* MgScHf (space group P4/nmm, no. 129): r2SCAN+rVV10 enthalpy of formation -0.02 eV atom⁻¹
* Sr2LaRuO6 (space group R-3, no. 148): DFT (PBEsol) (remark: not the ground state) enthalpy of formation -2.43 eV atom⁻¹
* Cs3AuC4N4 (space group R3c, no. 161): vdW-DF3-opt2 enthalpy of formation -0.23 eV atom⁻¹
* Zr2TiSb (space group P4/mmm, no. 123): SevenNet-l3i5 (machine-learned potential) enthalpy of formation -0.39 eV atom⁻¹
* PtCu2In (space group P4/mmm, no. 123): r2SCAN meta-GGA enthalpy of formation -0.24 eV atom⁻¹
* Al6N2P2SbAs (space group P1): DFT (PBEsol) enthalpy of formation -0.55 eV atom⁻¹
* CsCaN3O6 (space group R3, no. 146): PBEsol+D3(BJ) enthalpy of formation -1.20 eV atom⁻¹
* Mg2Zn4S5Te (space group P3, no. 143): DFT (PBEsol) enthalpy of formation -0.93 eV atom⁻¹
* Sc2HfCu (space group P4/mmm, no. 123): RPA@r2SCAN enthalpy of formation -0.09 eV atom⁻¹
* ScRhCd4 (space group F-43m, no. 216): mBEEF enthalpy of formation -0.12 eV atom⁻¹
* Mg4SnTe5 (space group I4/mmm, no. 139): r2SCAN meta-GGA enthalpy of formation -0.82 eV atom⁻¹
* CaCu2SiSe4 (space group I-42m, no. 121): optB88-vdW (remark: doubtful: it includes the strain energy of another functional's geometry) enthalpy of formation -0.69 eV atom⁻¹
* ordered In0.4Ga0.6P (space group I-4m2, no. 119): optB88-vdW (remark: doubtful: it includes the strain energy of another functional's geometry) enthalpy of formation -0.32 eV atom⁻¹
* ScGaF6 (space group Fm-3m): BLYP (remark: doubtful: it includes the strain energy of another functional's geometry) enthalpy of formation -3.50 eV atom⁻¹
* CsNaAg2Te2 (space group P-3m1): SevenNet-0+D3(BJ) (machine-learned potential) enthalpy of formation -0.60 eV atom⁻¹
* Cs3AuCl2 (space group I4/mmm, no. 139): r2SCAN meta-GGA enthalpy of formation -1.59 eV atom⁻¹
* Ba3Y (space group Pmm2, no. 25): DFT (PBEsol) enthalpy of formation 0.19 eV atom⁻¹
* NaLi2TaO4 (space group C2/m, no. 12): BLYP enthalpy of formation -2.56 eV atom⁻¹
* CuNb2O6 (copper niobate) (space group P-1, no. 2): HSE06 hybrid DFT (remark: not the ground state) enthalpy of formation -2.29 eV atom⁻¹
* Al3NP2 (space group P-4m2): DFT (PBEsol) enthalpy of formation -0.66 eV atom⁻¹
* BaInBi (space group P3m1, no. 156): RPA@r2SCAN enthalpy of formation -0.70 eV atom⁻¹
* VRh (space group Cmmm, no. 65): RPA@r2SCAN (remark: doubtful: it includes the strain energy of another functional's geometry) enthalpy of formation -0.44 eV atom⁻¹
* AgInTeSe (space group I212121, no. 24): r2SCAN meta-GGA enthalpy of formation -0.44 eV atom⁻¹
* Pt2Ni2Cu3Ru (space group Fmmm, no. 69): HSE06 hybrid DFT enthalpy of formation 0.08 eV atom⁻¹